Simulation summary

a mean-field microkinetic model on RPBE//rev-vdW-DF2 (worse than guessing on published processes) predicts that Ir thermal ALD on Ir(111) with Ir(Me-amd)(CO)2 as precursor, NH3 as first co-reactant and H2 as second co-reactant (doses: 10 Pa for 2 s then 100 Pa for 10 s then 100 Pa for 10 s, with 5 s purges, Me-amd: N,N'-dimethylacetamidinate) (remark: this model missed its lab check; the model has no sink for the precursor's carbon, so any that stays limits growth; no growth of Ir; that may be false, as this functional puts deposition too far uphill; not yet steady) has a net Ir deposition per ALD cycle at 100 °C of 0.00 atoms/nm².